Calculated properties

| Formula | Symmetry | Case | Method | Result |
|---|---|---|---|---|
| sodium indium sulfide NaInS2 | I-42d | - | HSE06@PBE | calculated minimum direct energy gap 2.979 eV |
| In4Se3S | P3m1 | (0001)-plane biaxial strain: -1.2% | PBE0@PBE | calculated energy band gap 1.9 eV |